DFT results

Compound, Space group, System, Method, Result
Cu1 Ge2 In1 O6, No. 146, "lead at the copper position, 1-in-4 replacement", r2SCAN meta-GGA, unit-cell parameter a 5.237 Å; unit-cell edge length c 13.35 Å; average distance from the impurity site to the 3 nearest atoms 2.354 Å; relative variation of the volume per atom 4.356 %
C3 N6 Y2, No. 167, "indium at the yttrium position, 1-in-8 replacement", r2SCAN meta-GGA, unit-cell parameter a 6.409 Å; unit-cell edge length c 29.64 Å; average distance from the impurity site to the 6 nearest atoms 2.267 Å; relative variation of the volume per atom -1.678 %